Calculated properties

| compound | system | functional | remark | core-level Co 2p3/2 binding energy (from the Fermi level, calibrated to one measured line) [eV] |
|---|---|---|---|---|
| clean (0001) surface of cobalt | surface Co atom (bonded to 9 Co, and to C of the adsorbate; 0.1 Å above the adsorbate-free surface's top heavy atom; one of 3 alike) beside intact adsorbed CO, surface coverage 1.19 nm⁻² | r²SCAN ΔSCF on r²SCAN+rVV10 geometries | its calibration, in a metal, may not carry over; about the mean of a spin-split line | 778.33 |